DFT results

Task: estimate the PBEsol result for tetragonal BaMgZn (space group No. 129) (remark: without LO-TO splitting).
Answer: highest zone-center phonon frequency 219 cm-1

Task: estimate the SCAN+rVV10 result for cubic ordered InSb₀.₂₅P₀.₇₅ (space group No. 221).
Answer: density of states within about 0.2 eV of the Fermi level 0.548 states/eV per atom

Task: estimate the PET-OMAD-S (machine-learned potential) result for Ca2MgSe3 (space group P-3m1).
Answer: formation energy -1.78 eV/atom

Q: What does r²SCAN give for Rh2O3(II)-type Al₂O₃?
A: The density is 4.072 g/cm³, the mean distance to the nearest neighbour is 1.857 Å, the lattice constant a is 7.018 Å, the lattice constant b is 4.798 Å, the lattice constant c is 4.939 Å and the mean distance from Al to its 6 nearest neighbours is 1.925 Å.
As measured, Al2O3 (phase not stated) has a density of 3.97 g/cm³ (298 K, fibers).